Relaxed structures from a DFT study of a C vacancy near the interface of SiO2 on the polar faces of 4H-SiC (model 3)

They can include metastable forms and reference structures, such as a clean host or a free molecule. Learned potentials proposed many of the starting structures, and made any amorphous part.

A periodic cell (C90H8O62Si119, charge -2), relaxed in r2SCAN:
279
Lattice="11.0972 0 0 -0.4268 11.089 0 -0.2774 0.1456 26.3739" pbc="T T T"
C 5.508 9.62 0.471
C 8.012 0.808 0.555
C 4.129 4.474 0.592
C 3.273 7.462 0.566
Si 7.338 10.054 0.622
C 5.021 1.501 0.67
C 1.946 2.133 0.742
C 7.134 3.73 0.674
C -0.426 11.074 0.73
C 10.12 2.959 0.753
C 1.159 5.171 0.755
C 9.286 5.941 0.847
C 6.346 6.681 0.77
C 0.321 8.119 0.797
C 2.403 10.366 0.806
Si 3.711 2.716 1.213
Si 5.063 7.942 1.24
Si 4.201 10.846 1.22
Si 9.727 1.189 1.261
Si 6.738 1.972 1.287
Si 0.718 3.443 1.341
Si 8.845 4.202 1.343
Si 5.869 4.959 1.306
Si 2.875 5.714 1.26
C 8.44 8.906 1.277
Si -0.104 6.404 1.386
Si 2.024 8.617 1.369
Si 10.174 9.363 1.431
Si 8.028 7.183 1.493
Si 1.605 0.483 1.603
C 3.727 2.722 3.145
C 5.123 7.98 3.139
C 4.114 10.855 3.143
C 9.653 1.093 3.191
C 6.723 1.935 3.18
C 0.744 3.414 3.234
C 8.861 4.146 3.239
C 5.883 4.931 3.195
C 2.928 5.698 3.171
C -0.057 6.375 3.269
C 8.048 7.109 3.345
C 2.097 8.603 3.255
C 10.32 9.319 3.312
C 1.609 0.488 3.396
Si 6.287 0.128 3.798
Si 3.341 1.006 3.846
Si 8.429 2.393 3.825
Si 5.451 3.193 3.797
Si 2.473 3.956 3.809
Si 4.661 6.233 3.791
Si 6.989 8.703 3.809
Si 3.804 9.127 3.81
Si 0.27 1.683 3.888
Si 10.574 4.661 3.859
Si 7.594 5.412 3.878
Si 1.646 6.893 3.86
Si 9.767 7.619 3.89
Si 0.837 9.821 3.949
Si 8.872 10.339 3.906
C 8.454 2.453 5.74
C 5.46 3.218 5.712
C 2.485 3.965 5.725
C 4.627 6.198 5.711
C 6.769 8.434 5.742
C 3.776 9.142 5.733
C 6.317 0.26 5.752
C 3.348 1.007 5.752
C 0.337 1.738 5.781
C 10.591 4.691 5.763
C 7.597 5.417 5.773
C 1.642 6.912 5.764
C 9.761 7.65 5.791
C 0.808 9.859 5.832
C 8.916 10.598 5.814
Si 6.735 1.977 6.336
Si 3.764 2.733 6.348
Si 5.886 4.947 6.34
Si 8.031 7.176 6.342
Si 5.068 7.924 6.332
Si 1.637 0.511 6.391
Si 9.737 1.231 6.382
Si 0.779 3.468 6.368
Si 8.881 4.188 6.358
Si 2.926 5.691 6.352
Si -0.066 6.421 6.384
Si 2.085 8.632 6.397
Si 10.183 9.373 6.42
Si 7.188 10.125 6.385
Si 4.2 10.861 6.363
C 6.743 1.991 8.24
C 3.756 2.74 8.248
C 5.881 4.955 8.243
C 1.629 0.523 8.302
C 9.741 1.252 8.275
C 0.787 3.478 8.275
C 8.897 4.211 8.252
C 2.913 5.693 8.262
C -0.061 6.438 8.288
C 8.038 7.174 8.254
C 5.04 7.908 8.253
C 2.067 8.64 8.303
C 10.178 9.383 8.323
C 7.182 10.119 8.286
C 4.182 10.861 8.266
Si 7.177 3.724 8.835
Si 8.031 0.758 8.869
Si 5.027 1.506 8.863
Si 2.064 2.251 8.912
Si 10.172 2.972 8.878
Si 4.176 4.458 8.881
Si 1.209 5.206 8.904
Si 9.321 5.95 8.875
Si 6.332 6.687 8.859
Si 3.341 7.409 8.91
Si 0.36 8.161 8.944
Si 8.467 8.886 8.919
Si 5.469 9.63 8.88
Si 2.482 10.371 8.911
Si -0.511 11.116 8.929
C 7.181 3.735 10.71
C 8.023 0.752 10.751
C 5.014 1.513 10.76
C 2.064 2.266 10.834
C 10.171 2.972 10.768
C 4.165 4.466 10.787
C 1.199 5.218 10.818
C 9.337 5.961 10.775
C 6.337 6.694 10.753
C 3.323 7.41 10.837
C 8.475 8.883 10.848
C 5.462 9.629 10.779
C 2.474 10.384 10.818
C 0.36 8.184 10.877
C -0.52 11.131 10.853
Si 6.74 2.003 11.286
Si 8.9 4.226 11.316
Si 5.893 4.966 11.31
Si 1.625 0.538 11.441
Si 9.688 1.272 11.43
Si 0.76 3.495 11.416
Si 8.042 7.138 11.438
Si 5.045 7.9 11.391
Si 7.174 10.119 11.391
Si 4.19 10.872 11.39
Si 3.78 2.758 11.464
Si 2.893 5.682 11.472
Si -0.067 6.455 11.463
Si 2.072 8.675 11.49
Si 10.169 9.415 11.516
C 6.732 1.989 13.102
C 8.923 4.243 13.147
C 5.871 4.978 13.136
C 1.623 0.578 13.332
C 0.727 3.509 13.306
C 5.047 7.874 13.274
C 7.158 10.102 13.276
C 4.208 10.876 13.281
C 9.632 1.288 13.365
C 2.882 5.668 13.446
C -0.047 6.473 13.393
C 8.043 7.099 13.379
C 2.1 8.712 13.436
C 3.808 2.772 13.458
C 10.172 9.448 13.493
Si 6.34 0.327 13.778
Si 0.257 1.786 13.85
Si 3.378 1.016 13.919
Si 8.3 2.643 13.869
Si 5.663 3.291 13.898
Si 10.529 4.749 13.901
Si 7.552 5.256 13.891
Si 4.648 6.136 13.869
Si 6.758 8.345 13.854
Si 2.407 3.908 14.048
Si 1.663 6.987 14.036
Si 9.732 7.671 14.024
Si 3.872 9.156 13.964
Si 8.796 10.653 14.009
Si 0.823 9.982 14.071
C 7.177 3.72 15.122
O 6.46 0.558 15.399
O 3.437 0.845 15.548
O 0.106 1.867 15.466
O 10.227 4.826 15.542
O 4.858 5.96 15.489
H 9.72 7.635 15.509
O 6.719 8.26 15.486
O 4.239 9.156 15.603
O 2.068 3.639 15.691
O 1.76 7.195 15.678
O 1.026 10.238 15.723
O 8.475 10.687 15.651
H 7.18 3.715 16.208
Si 1.029 2.65 16.529
Si 5.563 8.768 16.501
Si 7.128 11.122 16.465
Si 2.41 0.168 16.594
Si 10.524 4.879 17.13
Si 4.705 6.085 17.081
Si 1.854 6.775 17.235
O 1.717 1.446 17.345
O 6.318 9.969 17.293
O 7.93 1.226 17.474
O 0.022 3.426 17.533
O 0.597 5.871 17.534
O 3.174 5.906 17.506
O 5.209 7.567 17.522
O 5.503 4.913 17.822
O 2.734 10.536 17.813
O 9.339 5.472 18.071
O 1.806 7.889 18.403
Si 7.598 1.723 18.958
O 6.984 3.213 18.985
Si 5.693 4.148 19.229
O 10.485 7.686 19.399
Si 2.571 10.552 19.424
Si 9.6 6.309 19.47
O 4.414 3.239 19.636
O 6.536 0.716 19.668
Si 0.891 8.246 19.708
O 8.986 1.77 19.785
O 1.138 9.859 19.825
O 3.809 9.628 19.918
O 3.056 0.964 20.046
O 8.131 6.738 19.964
O 5.978 5.245 20.38
O 10.36 5.284 20.474
O 5.856 7.903 20.522
Si 3.806 2.221 20.759
Si 6.763 6.596 20.808
O 1.333 7.634 21.147
Si 4.749 8.959 21.054
Si 6.266 0.653 21.282
Si 9.043 1.822 21.401
O 5.015 1.606 21.642
O 2.839 3.051 21.745
O 5.542 10.215 21.721
O 10.18 0.8 21.917
O 7.597 1.288 21.941
O 9.326 3.325 21.901
Si 10.293 4.62 21.952
O 2.767 5.693 22.041
O 3.772 8.137 22.03
Si 2.435 7.266 22.288
O 7.145 6.462 22.37
O 0.645 4.207 22.51
Si 2.26 4.273 22.64
O 9.643 5.719 22.939
O 8.697 9.758 23.062
Si 9.498 11.159 23.342
Si 8.219 6.175 23.546
O 1.95 7.531 23.836
O 6.19 8.752 24.086
O -0.173 11.009 24.083
O 9.023 1.045 24.241
O 2.717 4.203 24.198
Si 7.788 9.003 24.194
O 8.469 7.549 24.372
O 6.149 0.196 24.525
O 7.156 2.491 24.594
O 5.291 4.171 24.589
O 7.723 5.052 24.561
O 3.761 9.157 24.585
O 4.057 6.427 24.725
Si 7.574 0.98 25.041
Si 3.107 7.727 25.04
Si 5.204 9.778 24.966
Si 3.93 4.843 25.111
Si 6.769 3.901 25.199
O 7.775 10.119 25.372
Si 0.774 0.346 25.557
O 1.335 1.917 25.691
O 1.692 10.492 25.76
H 4.77 1.645 25.946
H 9.862 3.114 26.028
H 0.825 5.308 26.03
H 9.01 6.143 26.134
H 6.188 6.829 26.054
H 0.037 8.254 26.073

A periodic cell (C90H8O62Si119, charge -2), relaxed in r2SCAN:
279
Lattice="11.0972 0 0 -0.4268 11.089 0 -0.2774 0.1456 26.3739" pbc="T T T"
C 4.122 4.49 0.597
C 3.256 7.464 0.592
C 0.017 0.047 0.749
C 5.031 1.516 0.707
C 1.954 2.177 0.75
C 10.133 3.014 0.721
C 7.129 3.78 0.675
C 1.15 5.21 0.735
C 8.025 0.793 0.783
C 9.289 5.962 0.791
C 6.301 6.713 0.773
C 0.328 8.162 0.77
C 5.501 9.632 0.785
C 2.399 10.405 0.829
C 8.467 8.993 0.983
Si 3.717 2.737 1.226
Si 9.743 1.268 1.287
Si 6.75 2.026 1.323
Si 0.721 3.49 1.329
Si 8.847 4.236 1.316
Si 5.85 4.988 1.304
Si 2.858 5.729 1.258
Si 4.996 7.945 1.323
Si 4.185 10.86 1.282
Si -0.111 6.449 1.354
Si 8.02 7.205 1.371
Si 2.021 8.651 1.363
Si 10.22 9.428 1.408
Si 1.61 0.533 1.615
Si 7.149 10.161 2.053
C 9.77 1.314 3.201
C 6.705 2.089 3.2
C 3.714 2.759 3.158
C 0.755 3.499 3.224
C 8.859 4.212 3.211
C 5.846 4.984 3.193
C 2.874 5.706 3.172
C -0.091 6.443 3.24
C 8.04 7.133 3.24
C 4.958 7.884 3.204
C 4.085 10.893 3.188
C 2.049 8.649 3.251
C 10.243 9.392 3.278
C 1.597 0.544 3.406
Si 6.283 0.299 3.656
Si 6.726 8.415 3.71
Si 8.886 10.635 3.739
Si 8.441 2.49 3.812
Si 5.426 3.267 3.806
Si 2.454 3.993 3.809
Si 10.565 4.723 3.839
Si 7.579 5.443 3.826
Si 4.567 6.2 3.821
Si 1.613 6.932 3.848
Si 3.747 9.158 3.832
Si 3.323 1.044 3.866
Si 0.31 1.798 3.893
Si 9.73 7.682 3.854
Si 0.787 9.873 3.927
C 6.324 0.265 5.645
C 8.443 2.501 5.72
C 5.439 3.247 5.713
C 2.463 3.992 5.726
C 10.574 4.729 5.745
C 7.577 5.456 5.73
C 4.587 6.2 5.725
C 6.729 8.424 5.682
C 3.742 9.161 5.738
C 8.872 10.635 5.709
C 3.332 1.039 5.761
C 0.329 1.782 5.781
C 1.615 6.941 5.753
C 9.726 7.683 5.754
C 0.773 9.893 5.809
Si 9.715 1.262 6.338
Si 6.728 1.994 6.288
Si 3.744 2.764 6.348
Si 8.864 4.228 6.334
Si 5.867 4.97 6.331
Si 8.003 7.196 6.318
Si 5.031 7.929 6.322
Si 7.167 10.135 6.29
Si 4.194 10.883 6.321
Si 1.618 0.545 6.382
Si 0.76 3.504 6.366
Si 2.891 5.712 6.357
Si -0.094 6.457 6.364
Si 2.05 8.662 6.385
Si 10.142 9.413 6.363
C 9.721 1.268 8.237
C 6.724 2.001 8.2
C 3.737 2.764 8.243
C 8.876 4.237 8.228
C 5.867 4.974 8.229
C 8.016 7.195 8.227
C 5.019 7.925 8.236
C 7.163 10.131 8.219
C 4.176 10.884 8.232
C 1.612 0.546 8.289
C 0.766 3.506 8.268
C 2.886 5.715 8.26
C -0.086 6.466 8.268
C 2.043 8.666 8.287
C 10.149 9.412 8.279
Si 8.012 0.767 8.826
Si 5.012 1.525 8.84
Si 7.159 3.737 8.807
Si 6.314 6.705 8.841
Si 5.457 9.65 8.847
Si 2.045 2.274 8.899
Si 10.15 2.99 8.851
Si 4.158 4.48 8.869
Si 1.184 5.232 8.895
Si 9.3 5.972 8.855
Si 3.317 7.432 8.896
Si 0.333 8.19 8.918
Si 8.445 8.91 8.882
Si 2.47 10.395 8.887
Si 10.566 11.136 8.902
C 8.007 0.762 10.715
C 5 1.528 10.739
C 10.153 2.985 10.743
C 7.165 3.745 10.684
C 6.322 6.708 10.733
C 2.049 2.283 10.819
C 4.15 4.483 10.773
C 1.18 5.237 10.806
C 9.321 5.978 10.753
C 3.306 7.428 10.821
C 8.459 8.9 10.817
C 5.449 9.644 10.751
C 2.464 10.401 10.797
C -0.536 11.147 10.828
C 0.34 8.205 10.854
Si 6.727 2.013 11.262
Si 8.884 4.24 11.291
Si 5.88 4.979 11.289
Si 1.612 0.552 11.42
Si 9.671 1.285 11.404
Si 3.766 2.772 11.446
Si 0.743 3.51 11.397
Si -0.083 6.474 11.446
Si 8.027 7.156 11.415
Si 5.03 7.915 11.371
Si 7.159 10.134 11.366
Si 4.18 10.886 11.37
Si 2.877 5.698 11.458
Si 2.055 8.692 11.471
Si 10.152 9.433 11.494
C 6.722 1.998 13.08
C 8.912 4.255 13.122
C 5.862 4.987 13.113
C 1.612 0.588 13.313
C 9.618 1.299 13.341
C 0.714 3.519 13.287
C 5.035 7.883 13.255
C 7.146 10.113 13.254
C 4.199 10.885 13.265
C 3.798 2.781 13.44
C 2.872 5.678 13.433
C -0.057 6.488 13.378
C 8.033 7.112 13.354
C 2.087 8.722 13.42
C 10.159 9.461 13.474
Si 6.331 0.338 13.764
Si 0.244 1.794 13.829
Si 8.29 2.654 13.845
Si 6.747 8.355 13.833
Si 3.367 1.024 13.904
Si 5.654 3.3 13.876
Si 10.518 4.761 13.879
Si 7.542 5.267 13.868
Si 4.641 6.141 13.853
Si 3.861 9.163 13.948
Si 2.395 3.915 14.03
Si 1.656 6.998 14.027
Si 9.72 7.685 14.006
Si 8.783 10.665 13.99
Si 0.812 9.993 14.056
C 7.17 3.728 15.099
O 6.457 0.57 15.386
O 0.095 1.865 15.447
O 3.431 0.846 15.533
O 10.215 4.831 15.518
O 4.867 5.947 15.471
H 9.704 7.65 15.49
O 6.71 8.262 15.464
O 4.229 9.152 15.588
O 8.462 10.694 15.633
O 2.056 3.637 15.672
O 1.778 7.201 15.671
O 1.023 10.242 15.71
H 7.175 3.721 16.185
Si 1.018 2.646 16.511
Si 5.552 8.757 16.483
Si 7.115 11.119 16.456
Si 2.41 0.166 16.585
Si 10.52 4.883 17.104
Si 4.722 6.056 17.067
Si 1.874 6.758 17.224
O 1.709 1.444 17.329
O 6.3 9.961 17.274
O 7.919 1.195 17.496
O 0.008 3.426 17.509
O 0.604 5.866 17.501
O 3.187 5.871 17.483
O 5.211 7.547 17.501
O 5.529 4.884 17.809
O 2.742 10.533 17.803
O 9.338 5.493 18.037
O 1.844 7.851 18.416
Si 7.61 1.678 18.991
O 7.05 3.196 19.008
Si 5.743 4.124 19.22
O 10.531 7.645 19.427
Si 2.599 10.542 19.42
Si 9.636 6.272 19.462
O 4.482 3.193 19.631
O 6.521 0.709 19.712
Si 0.933 8.22 19.724
O 8.991 1.633 19.833
O 1.173 9.835 19.82
O 3.851 9.637 19.928
O 3.063 0.96 20.03
O 8.185 6.696 20.012
O 6.003 5.237 20.359
O 10.415 5.176 20.381
O 5.896 7.892 20.519
Si 3.83 2.202 20.754
Si 6.79 6.577 20.819
Si 4.795 8.956 21.062
O 1.384 7.638 21.172
Si 6.262 0.635 21.332
Si 9.03 1.719 21.451
O 4.984 1.552 21.682
O 2.884 3.076 21.715
O 5.595 10.185 21.762
O 9.424 3.215 21.879
Si 10.351 4.534 21.869
O 7.556 1.319 22.008
O 10.048 0.639 22.06
O 2.804 5.715 22.088
O 3.829 8.146 22.053
Si 2.485 7.292 22.324
O 7.129 6.423 22.391
O 0.695 4.186 22.476
Si 2.302 4.275 22.636
O 9.65 5.641 22.792
O 8.69 9.634 23.377
Si 8.255 6.031 23.486
Si 9.444 11.061 23.528
O 2.024 7.621 23.864
O -0.153 11.028 24.122
O 2.737 4.18 24.197
O 8.617 7.298 24.404
O 9 0.851 24.538
O 7.798 4.851 24.453
O 6.376 8.583 24.543
O 5.304 4.165 24.59
Si 7.975 8.759 24.551
O 7.098 2.378 24.731
O 4.063 6.412 24.742
O 5.961 11.076 24.736
O 3.956 9.133 24.75
Si 3.938 4.831 25.117
Si 3.174 7.747 25.085
Si 6.768 3.854 25.21
Si 7.574 0.952 25.34
Si 5.39 9.669 25.33
Si 0.8 0.387 25.58
O 1.355 1.96 25.698
O 1.717 10.534 25.776
O 8.29 9.524 25.933
H 4.773 1.639 25.983
H 9.887 3.181 25.997
H 0.821 5.349 26.01
H 0.063 8.311 26.046
H 9.054 6.109 26.079
H 6.048 6.867 26.052

A periodic cell (C90H8O62Si119, charge -2), relaxed in r2SCAN:
279
Lattice="11.0972 0 0 -0.4268 11.089 0 -0.2774 0.1456 26.3739" pbc="T T T"
C 0.094 0.164 0.605
C 8.097 0.852 0.6
C 4.147 4.536 0.626
C 3.319 7.52 0.572
Si 10.139 9.509 0.617
C 5.065 1.545 0.707
C 2 2.249 0.747
C 10.143 3.098 0.732
C 7.145 3.81 0.68
C 0.365 8.193 0.666
C 5.603 9.659 0.69
C 1.152 5.284 0.758
C 6.389 6.8 0.85
C 2.459 10.451 0.783
C 9.26 6.084 0.859
Si 9.8 1.324 1.25
Si 6.779 2.044 1.319
Si 3.755 2.771 1.258
Si 0.742 3.551 1.342
Si 8.842 4.315 1.345
Si 5.886 5.033 1.341
Si 2.875 5.776 1.27
Si 5.045 7.986 1.341
Si 2.03 8.696 1.317
Si 4.244 10.892 1.3
Si -0.122 6.528 1.379
Si 1.645 0.566 1.562
Si 8.064 7.328 1.607
Si 7.158 10.367 1.595
C 8.771 9.193 1.771
C 9.766 1.321 3.175
C 6.76 1.997 3.187
C 3.712 2.728 3.171
C 0.743 3.521 3.231
C 8.836 4.25 3.235
C 5.821 4.936 3.222
C 2.845 5.719 3.182
C 4.917 7.89 3.222
C 1.942 8.667 3.206
C 9.687 9.386 3.231
C 4.192 10.835 3.178
C -0.163 6.5 3.268
C 1.576 0.522 3.356
C 7.899 7.134 3.419
Si 6.269 11.105 3.657
Si 3.367 0.976 3.848
Si 8.438 2.501 3.814
Si 5.446 3.177 3.811
Si 2.449 3.985 3.821
Si 4.544 6.185 3.84
Si 3.683 9.167 3.829
Si 0.571 9.868 3.79
Si 0.305 1.8 3.876
Si 10.538 4.749 3.859
Si 7.515 5.42 3.906
Si 1.558 6.946 3.853
Si 6.606 8.476 3.939
Si 9.584 7.67 3.964
Si 8.657 10.791 3.978
C 6.309 0.221 5.716
C 3.304 0.998 5.748
C 8.428 2.478 5.735
C 5.422 3.202 5.723
C 2.442 3.972 5.735
C 4.556 6.175 5.746
C 3.694 9.136 5.744
C 0.677 9.861 5.727
C 0.302 1.771 5.772
C 10.545 4.72 5.766
C 7.539 5.412 5.795
C 1.575 6.923 5.758
C 9.674 7.664 5.836
C 6.673 8.374 5.846
C 8.858 10.639 5.862
Si 1.576 0.511 6.348
Si 6.709 1.943 6.308
Si 3.719 2.725 6.346
Si 4.179 10.855 6.332
Si 9.7 1.263 6.404
Si 0.735 3.488 6.375
Si 8.838 4.197 6.37
Si 5.828 4.928 6.362
Si 2.856 5.693 6.369
Si -0.129 6.44 6.401
Si 7.953 7.15 6.406
Si 4.968 7.899 6.388
Si 1.989 8.651 6.361
Si 10.102 9.395 6.427
Si 7.127 10.115 6.399
C 6.701 1.98 8.229
C 3.705 2.733 8.247
C 1.573 0.512 8.274
C 9.697 1.261 8.289
C 0.735 3.482 8.281
C 8.85 4.212 8.263
C 5.827 4.945 8.258
C 2.848 5.692 8.274
C -0.117 6.44 8.302
C 7.982 7.161 8.296
C 4.964 7.898 8.288
C 1.992 8.649 8.281
C 10.119 9.384 8.33
C 7.133 10.104 8.303
C 4.137 10.854 8.254
Si 7.128 3.711 8.836
Si 7.983 0.75 8.87
Si 4.983 1.496 8.853
Si 2.012 2.241 8.9
Si 10.123 2.974 8.891
Si 4.119 4.452 8.885
Si 1.152 5.205 8.917
Si 9.271 5.943 8.899
Si 6.269 6.677 8.881
Si 3.264 7.412 8.917
Si 0.299 8.165 8.95
Si 8.414 8.88 8.937
Si 5.414 9.626 8.888
Si 2.431 10.37 8.893
Si 10.536 11.114 8.93
C 7.134 3.724 10.714
C 7.976 0.742 10.753
C 4.967 1.504 10.755
C 2.013 2.253 10.828
C 10.123 2.966 10.779
C 4.113 4.459 10.79
C 1.147 5.209 10.829
C 9.29 5.951 10.794
C 6.283 6.684 10.768
C 3.261 7.405 10.843
C 5.409 9.62 10.784
C 2.421 10.375 10.808
C 0.307 8.178 10.884
C 8.428 8.872 10.861
C 10.528 11.123 10.856
Si 6.692 1.991 11.286
Si 8.851 4.216 11.327
Si 5.843 4.953 11.313
Si 1.576 0.528 11.44
Si 9.64 1.263 11.434
Si 0.713 3.484 11.42
Si 7.992 7.128 11.449
Si 4.988 7.891 11.396
Si 7.124 10.109 11.391
Si 4.136 10.861 11.383
Si 3.73 2.747 11.457
Si 2.841 5.674 11.477
Si -0.114 6.449 11.476
Si 2.017 8.671 11.495
Si 10.121 9.408 11.525
C 6.685 1.973 13.103
C 5.826 4.96 13.136
C 8.878 4.23 13.158
C 1.576 0.566 13.335
C 0.683 3.495 13.31
C 4.997 7.86 13.279
C 7.109 10.087 13.273
C 4.152 10.859 13.274
C 9.585 1.276 13.371
C -0.088 6.465 13.407
C 7.996 7.085 13.388
C 2.05 8.701 13.443
C 3.762 2.759 13.45
C 2.839 5.655 13.451
C 10.126 9.438 13.505
Si 6.284 0.306 13.763
Si 3.331 1.006 13.914
Si 0.211 1.773 13.857
Si 8.252 2.627 13.873
Si 5.615 3.274 13.897
Si 10.489 4.737 13.904
Si 7.505 5.24 13.898
Si 4.606 6.117 13.87
Si 6.709 8.332 13.855
Si 2.364 3.894 14.047
Si 1.627 6.975 14.048
Si 9.686 7.66 14.034
Si 3.822 9.141 13.968
Si 8.745 10.64 14.009
Si 0.78 9.973 14.083
C 7.128 3.7 15.125
O 6.374 0.508 15.384
O 3.399 0.848 15.543
O 0.066 1.853 15.476
O 10.203 4.816 15.547
O 4.833 5.926 15.488
H 9.674 7.625 15.52
O 6.67 8.246 15.487
O 4.186 9.13 15.61
O 8.411 10.668 15.649
O 2.032 3.623 15.692
O 1.77 7.177 15.692
O 1.003 10.227 15.736
H 7.133 3.691 16.21
Si 7.05 11.09 16.443
Si 0.996 2.635 16.534
Si 5.51 8.738 16.503
Si 2.39 0.163 16.599
Si 10.516 4.882 17.127
Si 4.7 6.032 17.081
Si 1.872 6.748 17.246
O 6.26 9.942 17.298
O 7.81 1.233 17.412
O 1.684 1.432 17.354
O 0.002 3.426 17.541
O 3.17 5.838 17.512
O 0.591 5.875 17.535
O 5.176 7.525 17.52
O 5.525 4.862 17.807
O 2.754 10.556 17.812
O 9.339 5.504 18.061
O 1.869 7.857 18.427
Si 7.57 1.663 18.926
O 7.065 3.196 19.034
Si 5.76 4.131 19.227
O 10.551 7.706 19.413
Si 2.62 10.572 19.425
Si 9.678 6.322 19.454
O 6.484 0.704 19.667
O 8.996 1.517 19.671
O 4.5 3.217 19.673
Si 0.959 8.253 19.727
O 1.196 9.866 19.825
O 3.868 9.655 19.916
O 8.231 6.733 20.016
O 3.105 0.977 20.065
O 6.036 5.27 20.334
O 10.507 5.279 20.387
O 5.938 7.932 20.434
Si 3.877 2.211 20.796
Si 6.816 6.619 20.773
Si 4.83 8.961 21.015
O 1.411 7.679 21.183
Si 6.304 0.624 21.295
Si 9.104 1.671 21.273
O 9.469 3.184 21.608
O 5.059 1.566 21.699
O 5.623 10.181 21.745
O 2.936 3.065 21.782
Si 10.374 4.49 21.793
O 10.217 0.707 21.893
O 7.658 1.257 21.906
O 3.897 8.101 21.995
O 2.794 5.71 22.071
Si 2.533 7.296 22.301
O 7.112 6.494 22.355
O 0.7 4.152 22.454
Si 2.303 4.278 22.649
O 9.546 5.413 22.79
O 8.897 9.674 23.039
Si 9.601 11.112 23.348
Si 8.235 6.051 23.431
O 2.145 7.643 23.861
O 0.407 0.131 24.003
O 2.707 4.247 24.22
O 8.849 7.326 24.171
O 9.041 0.815 24.337
Si 8.37 8.835 24.335
O 7.316 2.552 24.61
O 5.25 4.016 24.634
O 7.609 5.116 24.551
O 4.208 9.047 24.644
O 6.794 8.803 24.667
O 5.977 11.203 24.66
O 4.179 6.382 24.753
Si 7.654 1.07 25.148
Si 3.945 4.814 25.142
Si 3.316 7.742 25.06
Si 6.759 3.919 25.221
Si 5.56 9.728 25.247
Si 0.927 0.547 25.477
O 9.195 9.498 25.509
O 1.473 2.104 25.664
O 1.807 10.64 25.714
H 4.781 1.664 25.983
H 9.891 3.278 26.007
H 0.802 5.427 26.034
H 0.247 8.123 25.972
H 8.918 6.306 26.147
H 6.213 6.953 26.134
